Relaxed structures from a DFT study of Mg on In's site at the In core of the 30° Shockley partial in InP (F-43m)

They can include metastable forms and reference structures, such as a clean host or a free molecule. Learned potentials proposed many of the starting structures, and made any amorphous part.

The defect in the dipole's cell (In287MgP288, charge +3), relaxed in r2SCAN:
576
Lattice="22.3452 -20.4671 0.9988 21.172 20.4671 -0.9253 0 0 16.707" pbc="T T T"
P 13.006 9.776 -0.392
P 27.511 9.788 -0.253
In 15.431 10.623 -0.277
In 29.908 10.641 -0.346
P 15.459 13.195 -0.268
P 17.896 6.387 -0.216
P 25.145 6.372 -0.175
In 20.313 7.225 -0.178
In 27.538 7.241 -0.233
P 20.283 9.782 -0.207
In 22.696 10.627 -0.201
P 22.697 13.184 -0.176
In 17.888 14.035 -0.19
In 25.103 14.036 -0.208
P 22.813 2.964 -0.078
In 17.971 3.834 -0.137
In 25.21 3.817 -0.096
P 17.954 16.601 -0.114
P 25.127 16.59 -0.134
In 20.386 17.466 -0.086
In 15.865 0.44 0.047
P 13.526 -0.48 0.142
P 20.555 -0.429 0.065
P 27.854 -0.429 0.109
In 22.962 0.412 0.067
Mg 30.18 0.46 0.125
P 18.303 -3.825 0.21
P 25.581 -3.848 0.231
In 20.71 -2.98 0.185
In 13.552 -3.033 0.29
In 27.983 -2.961 0.286
P 30.521 -7.247 0.416
P 32.959 -3.774 0.421
In 11.177 -6.561 0.473
In 32.937 -6.369 0.512
P 11.228 -4.049 0.486
P 8.74 -7.287 0.611
In 6.346 -3.009 0.725
In 35.403 -3.02 0.792
P 6.386 -0.447 0.858
In 4.054 0.466 0.97
P 35.675 -0.437 1.089
P 42.915 -0.437 1.06
In 40.525 0.434 1.107
P 4.405 2.998 1.226
In 6.861 3.825 1.296
In 35.973 3.947 1.445
P 6.92 6.381 1.419
P 35.982 6.473 1.523
P 9.972 -0.638 1.624
In 9.359 7.188 1.624
In 33.518 0.669 1.671
P 11.893 2.917 1.72
P 33.56 3.158 1.693
In 31.135 7.298 1.715
P 31.136 9.835 1.731
In 11.792 10.641 1.679
P 14.245 6.376 1.775
P 16.651 9.785 1.822
In 26.306 10.634 1.844
In 14.305 3.818 1.855
In 28.8 3.852 1.87
P 21.526 6.376 1.92
P 28.757 6.404 1.851
In 16.668 7.223 1.86
In 23.933 7.225 1.91
P 23.902 9.78 1.886
In 19.072 10.627 1.878
P 19.09 13.189 1.899
P 26.303 13.186 1.867
In 21.507 14.04 1.919
P 19.188 2.975 1.974
P 26.426 2.962 1.998
In 21.598 3.821 1.997
P 21.563 16.6 1.997
In 23.977 17.467 1.979
In 12.244 0.406 2.144
In 26.585 0.403 2.128
P 19.526 -17.479 2.25
In 21.946 -16.613 2.216
P 31.412 -0.464 2.233
P 16.959 -0.425 2.197
P 24.187 -0.442 2.168
In 19.361 0.427 2.158
P 22.007 -14.058 2.314
In 24.428 -13.209 2.33
In 22 -6.388 2.346
P 21.935 -3.835 2.28
In 17.108 -2.976 2.304
In 24.345 -2.993 2.296
In 17.224 -13.164 2.368
P 24.447 -10.651 2.369
P 17.208 -10.621 2.408
In 19.62 -9.779 2.365
In 26.869 -9.811 2.424
P 19.588 -7.229 2.355
P 26.862 -7.249 2.401
In 14.756 -6.394 2.439
P 14.713 -3.842 2.405
P 29.254 -3.835 2.393
In 29.28 -6.402 2.483
In 9.961 -3.102 2.468
In 31.684 -3.003 2.486
P 31.724 -10.701 2.574
In 12.374 -9.801 2.552
P 12.359 -7.259 2.598
P 34.158 -7.243 2.623
In 7.533 -6.437 2.706
In 36.59 -6.426 2.812
P 7.558 -3.888 2.764
In 7.818 0.425 2.791
P 36.646 -3.847 2.879
In 39.094 -3.017 2.974
P 2.957 -0.44 3.074
In 0.573 0.436 3.116
P 39.289 -0.45 3.174
In 36.941 0.483 3.198
P 8.134 2.923 3.37
P 37.106 3.019 3.511
In 34.778 7.29 3.634
In 10.594 3.714 3.748
P 10.583 6.299 3.735
In 32.31 3.96 3.797
P 32.363 6.482 3.791
In 13.001 7.196 3.845
P 13.005 9.773 3.786
In 29.921 10.664 3.828
In 27.542 7.249 3.938
P 27.522 9.799 3.924
In 15.429 10.621 3.901
P 15.455 13.193 3.909
P 15.53 2.968 3.981
P 29.988 2.999 4.001
In 17.955 3.816 4.044
P 17.888 6.374 3.962
P 25.15 6.38 4.001
In 20.305 7.222 4
P 20.284 9.781 3.969
In 22.697 10.633 3.975
P 22.712 13.193 4
In 17.883 14.03 3.987
In 25.122 14.053 3.968
P 25.185 16.614 4.042
P 22.821 2.97 4.097
In 25.216 3.826 4.069
P 17.942 16.596 4.061
In 20.37 17.458 4.091
P 20.596 -0.435 4.238
In 15.668 0.424 4.246
In 22.987 0.421 4.242
In 30.144 0.465 4.248
P 23.127 -17.476 4.302
In 18.355 -16.594 4.349
In 25.555 -16.615 4.32
P 27.79 -0.454 4.27
P 25.626 -14.06 4.423
P 18.397 -14.044 4.445
In 20.814 -13.192 4.409
P 23.213 -7.238 4.441
In 18.383 -6.387 4.447
P 18.324 -3.836 4.386
P 25.578 -3.843 4.404
In 20.726 -2.986 4.362
P 13.226 -0.435 4.369
In 28.053 -13.221 4.499
P 28.085 -10.659 4.523
P 20.818 -10.638 4.451
In 16.006 -9.785 4.509
In 23.235 -9.794 4.454
P 15.978 -7.24 4.509
In 25.632 -6.402 4.476
In 13.478 -2.983 4.471
In 27.995 -3.008 4.453
P 13.603 -10.646 4.603
In 30.512 -9.825 4.643
P 30.521 -7.248 4.59
P 32.973 -3.798 4.614
In 11.113 -6.35 4.659
In 32.943 -6.391 4.695
P 11.059 -3.763 4.679
P 8.734 -7.255 4.788
In 6.432 -3.002 4.894
In 35.417 -3.029 4.969
P 6.724 -0.442 4.984
In 4.28 0.425 5.115
P 42.862 -0.446 5.243
P 35.687 -0.444 5.265
In 40.488 0.44 5.285
P 4.441 2.978 5.392
In 6.884 3.808 5.454
In 35.983 3.946 5.627
P 6.93 6.37 5.583
P 35.98 6.473 5.712
In 33.532 0.67 5.813
In 9.363 7.188 5.793
P 11.843 2.882 5.928
P 33.565 3.155 5.877
In 31.136 7.298 5.891
P 31.134 9.834 5.903
In 11.794 10.638 5.858
In 14.276 3.788 6.043
P 14.232 6.353 5.956
P 28.757 6.404 6.025
In 16.657 7.211 6.036
P 16.647 9.776 5.997
In 26.303 10.629 6.017
P 26.297 13.179 6.049
P 19.193 2.976 6.147
In 28.783 3.858 6.087
P 21.526 6.377 6.095
In 23.932 7.224 6.086
P 23.9 9.778 6.062
In 19.069 10.623 6.053
P 19.09 13.187 6.073
In 21.508 14.041 6.091
In 23.981 17.477 6.138
P 26.416 2.965 6.176
In 21.601 3.823 6.171
P 21.567 16.602 6.165
P 16.976 -0.434 6.295
In 19.37 0.427 6.296
In 26.579 0.416 6.342
P 19.517 -17.477 6.426
In 21.937 -16.608 6.395
P 24.189 -0.443 6.352
P 31.391 -0.441 6.39
P 22.002 -14.054 6.491
In 17.224 -13.164 6.547
In 24.421 -13.199 6.508
P 24.444 -10.643 6.546
In 19.621 -9.779 6.545
P 19.587 -7.228 6.54
In 22 -6.388 6.527
P 14.713 -3.852 6.531
P 21.936 -3.834 6.465
In 17.107 -2.984 6.46
In 24.347 -2.996 6.478
P 17.207 -10.621 6.594
In 26.868 -9.809 6.603
P 26.86 -7.246 6.578
In 14.761 -6.402 6.595
P 29.247 -3.841 6.576
In 31.669 -3.014 6.646
In 12.108 0.4 6.564
P 31.726 -10.701 6.749
In 12.374 -9.808 6.683
P 12.361 -7.268 6.685
In 29.282 -6.414 6.661
P 34.162 -7.248 6.807
In 7.526 -6.451 6.897
In 9.927 -3.1 6.908
In 36.593 -6.428 6.992
P 7.528 -3.906 6.985
P 36.649 -3.848 7.062
In 39.097 -3.019 7.156
P 2.982 -0.428 7.167
In 0.588 0.437 7.24
In 7.679 0.442 7.217
P 39.287 -0.453 7.363
In 36.941 0.481 7.389
P 8.09 2.959 7.571
P 9.931 -0.629 7.734
P 37.11 3.014 7.691
In 34.773 7.324 7.813
In 10.562 3.734 7.944
P 10.575 6.313 7.914
In 32.317 3.969 7.984
P 32.364 6.491 7.97
In 12.998 7.198 8.023
P 13.007 9.773 7.964
In 29.908 10.639 8.006
P 17.895 6.387 8.137
In 27.536 7.238 8.119
P 20.282 9.782 8.146
P 27.511 9.785 8.1
In 15.432 10.621 8.077
P 15.461 13.193 8.086
In 25.103 14.037 8.144
P 15.559 2.973 8.154
P 29.994 3.007 8.192
In 17.97 3.835 8.216
P 25.142 6.374 8.179
In 20.311 7.226 8.176
In 22.695 10.628 8.152
P 22.697 13.184 8.177
In 17.889 14.034 8.163
P 17.956 16.601 8.239
P 25.127 16.591 8.219
P 22.811 2.966 8.275
In 25.205 3.822 8.258
In 20.387 17.467 8.267
P 20.557 -0.428 8.419
In 15.864 0.44 8.401
In 22.962 0.415 8.423
In 30.142 0.477 8.447
P 23.135 -17.477 8.469
In 18.357 -16.595 8.529
In 25.564 -16.617 8.479
In 20.711 -2.98 8.539
P 13.525 -0.48 8.496
P 27.798 -0.455 8.455
P 25.63 -14.061 8.588
P 18.398 -14.046 8.623
In 20.814 -13.193 8.588
P 20.821 -10.64 8.629
In 23.238 -9.795 8.634
P 23.218 -7.239 8.62
In 18.371 -6.379 8.625
P 18.304 -3.825 8.564
P 25.579 -3.843 8.584
In 13.551 -3.033 8.643
In 27.995 -3.012 8.642
In 28.061 -13.232 8.666
P 28.087 -10.666 8.698
In 15.994 -9.773 8.687
P 15.961 -7.224 8.69
In 25.634 -6.403 8.656
P 13.578 -10.604 8.782
In 30.514 -9.829 8.82
P 30.521 -7.249 8.77
In 11.176 -6.562 8.826
P 11.227 -4.049 8.839
P 32.965 -3.782 8.782
In 32.94 -6.383 8.87
P 8.74 -7.289 8.964
In 6.346 -3.009 9.078
In 35.413 -3.025 9.146
P 6.386 -0.447 9.212
In 4.053 0.466 9.323
P 35.679 -0.441 9.447
P 42.916 -0.436 9.412
In 40.527 0.436 9.458
P 4.405 2.999 9.579
In 6.861 3.825 9.65
In 35.984 3.95 9.801
P 6.92 6.381 9.773
P 35.982 6.475 9.878
P 9.971 -0.638 9.978
In 33.534 0.681 10.011
In 9.359 7.188 9.978
In 11.793 10.639 10.034
P 11.893 2.917 10.074
P 33.566 3.164 10.062
P 14.246 6.375 10.13
In 31.137 7.3 10.076
P 31.135 9.835 10.084
In 14.305 3.818 10.209
P 28.758 6.406 10.204
In 16.668 7.223 10.214
P 16.652 9.785 10.176
P 23.902 9.78 10.239
In 19.073 10.627 10.232
In 26.305 10.635 10.195
P 26.303 13.187 10.219
P 19.188 2.976 10.327
In 28.784 3.861 10.287
P 21.524 6.377 10.273
In 23.931 7.225 10.267
P 19.091 13.189 10.253
In 21.507 14.041 10.273
In 23.978 17.468 10.332
P 26.418 2.966 10.356
In 21.596 3.823 10.353
P 21.563 16.601 10.351
P 16.959 -0.424 10.55
P 24.196 -0.442 10.52
In 12.243 0.406 10.498
In 19.361 0.428 10.512
In 26.586 0.418 10.535
P 19.526 -17.478 10.602
In 21.947 -16.612 10.569
P 21.937 -3.833 10.633
P 31.389 -0.43 10.57
P 22.007 -14.057 10.667
In 17.225 -13.162 10.722
In 24.428 -13.208 10.683
P 24.447 -10.649 10.723
In 19.621 -9.778 10.718
P 19.589 -7.228 10.709
In 22.001 -6.386 10.701
In 17.108 -2.976 10.657
In 24.348 -2.994 10.659
P 17.208 -10.62 10.762
In 26.869 -9.811 10.778
P 26.861 -7.246 10.756
In 14.756 -6.394 10.792
In 29.282 -6.411 10.841
P 14.713 -3.842 10.758
P 29.248 -3.838 10.759
In 9.961 -3.101 10.821
In 31.671 -3.005 10.827
P 31.724 -10.701 10.929
In 12.375 -9.801 10.906
P 12.359 -7.259 10.951
P 34.161 -7.244 10.98
In 7.532 -6.437 11.059
P 7.558 -3.887 11.117
In 7.817 0.426 11.145
In 36.593 -6.428 11.167
P 36.648 -3.848 11.236
In 39.096 -3.017 11.328
P 2.957 -0.44 11.427
P 39.297 -0.451 11.525
In 0.573 0.437 11.469
In 36.954 0.489 11.559
P 8.134 2.923 11.723
P 37.111 3.023 11.867
In 34.78 7.292 11.992
In 10.594 3.714 12.101
P 10.584 6.299 12.089
P 13.006 9.773 12.141
In 32.312 3.966 12.175
P 32.364 6.487 12.15
In 13.001 7.196 12.2
In 29.921 10.666 12.183
P 15.53 2.968 12.335
P 17.888 6.375 12.316
In 27.539 7.255 12.295
P 20.285 9.781 12.323
P 27.521 9.804 12.274
In 15.429 10.621 12.255
In 22.698 10.633 12.329
P 15.456 13.193 12.264
In 17.883 14.031 12.341
In 25.122 14.054 12.321
P 22.82 2.97 12.45
P 29.992 3.005 12.381
In 17.955 3.816 12.398
In 25.215 3.825 12.444
P 25.149 6.379 12.354
In 20.306 7.222 12.355
P 22.712 13.193 12.353
P 17.942 16.597 12.417
P 25.186 16.615 12.395
In 20.369 17.458 12.446
P 20.599 -0.434 12.589
P 27.8 -0.448 12.646
In 15.668 0.424 12.599
In 22.992 0.421 12.6
P 23.127 -17.475 12.655
In 18.359 -16.592 12.703
In 25.555 -16.615 12.673
P 18.325 -3.835 12.739
In 20.727 -2.985 12.718
P 13.227 -0.434 12.722
In 30.155 0.472 12.668
P 25.626 -14.059 12.776
P 18.399 -14.042 12.798
In 20.816 -13.19 12.762
P 20.819 -10.636 12.805
In 23.237 -9.793 12.808
P 23.215 -7.236 12.796
In 18.384 -6.386 12.801
In 25.633 -6.4 12.835
P 25.579 -3.84 12.764
In 13.479 -2.983 12.825
In 27.996 -3.004 12.829
In 28.054 -13.22 12.852
P 28.086 -10.657 12.877
In 16.007 -9.784 12.863
P 15.979 -7.239 12.863
P 30.522 -7.244 12.948
P 13.604 -10.644 12.957
In 30.513 -9.822 12.998
In 32.942 -6.377 13.045
In 11.114 -6.349 13.013
P 11.059 -3.763 13.032
P 32.97 -3.782 12.956
P 8.734 -7.253 13.14
In 6.433 -3.002 13.247
In 35.417 -3.018 13.321
P 6.724 -0.442 13.338
In 4.279 0.425 13.469
P 35.705 -0.439 13.619
P 42.864 -0.446 13.596
In 40.491 0.441 13.641
P 4.441 2.978 13.746
In 6.884 3.809 13.807
P 6.93 6.371 13.936
In 35.981 3.95 13.984
P 35.985 6.476 14.067
In 9.363 7.19 14.147
In 33.542 0.667 14.161
P 33.572 3.157 14.24
In 11.793 10.645 14.21
P 11.844 2.883 14.281
P 14.232 6.353 14.31
In 31.133 7.303 14.253
P 31.135 9.839 14.257
In 14.277 3.788 14.397
P 21.527 6.376 14.448
P 28.753 6.415 14.375
In 16.657 7.211 14.39
In 23.934 7.224 14.442
P 16.648 9.776 14.352
P 23.901 9.778 14.415
In 19.069 10.623 14.408
In 26.303 10.63 14.372
P 19.09 13.187 14.428
P 26.297 13.18 14.402
In 21.508 14.041 14.445
P 19.194 2.975 14.5
P 26.423 2.959 14.532
In 21.601 3.822 14.527
In 28.792 3.87 14.489
P 21.567 16.602 14.519
In 23.981 17.476 14.491
P 16.977 -0.434 14.647
In 19.372 0.426 14.648
In 21.938 -16.607 14.749
P 24.194 -0.438 14.704
P 19.518 -17.475 14.78
P 22.003 -14.054 14.845
P 21.937 -3.833 14.818
In 17.107 -2.984 14.813
In 24.348 -2.99 14.841
P 31.419 -0.404 14.775
In 26.597 0.404 14.753
In 17.227 -13.162 14.901
In 24.422 -13.198 14.861
P 17.209 -10.619 14.948
P 24.446 -10.642 14.899
In 19.622 -9.778 14.899
P 19.588 -7.227 14.894
P 26.864 -7.244 14.933
In 14.762 -6.401 14.949
In 22.001 -6.387 14.882
P 14.714 -3.851 14.884
P 29.253 -3.83 14.94
In 12.108 0.4 14.918
In 12.375 -9.806 15.037
In 26.869 -9.806 14.957
P 12.362 -7.266 15.039
In 29.283 -6.398 15.018
In 31.67 -2.962 14.985
P 31.726 -10.699 15.103
P 34.159 -7.24 15.157
In 7.527 -6.45 15.251
In 36.59 -6.422 15.345
P 7.528 -3.905 15.338
In 9.927 -3.1 15.261
P 36.645 -3.844 15.415
In 39.094 -3.017 15.51
P 2.982 -0.428 15.521
In 0.588 0.437 15.596
In 7.678 0.442 15.571
P 39.291 -0.452 15.718
In 36.945 0.483 15.746
P 8.09 2.959 15.924
P 37.112 3.017 16.047
P 9.931 -0.629 16.088
In 34.773 7.325 16.167
In 10.562 3.734 16.297
In 32.273 3.966 16.333
P 10.575 6.314 16.267
P 32.369 6.491 16.322
In 12.997 7.2 16.376
P 15.559 2.973 16.508
P 29.995 2.955 16.525
P 23.134 -17.477 16.823
In 25.564 -16.617 16.833
In 18.357 -16.595 16.884
P 25.63 -14.061 16.942
In 20.815 -13.193 16.942
P 18.4 -14.046 16.977
In 28.061 -13.232 17.02
P 20.821 -10.64 16.982
In 15.995 -9.772 17.041
In 23.237 -9.796 16.987
P 15.961 -7.223 17.044
P 23.217 -7.241 16.973
In 18.371 -6.378 16.979
In 25.633 -6.402 17.009
P 28.088 -10.665 17.051
P 13.58 -10.601 17.135
In 30.513 -9.825 17.173
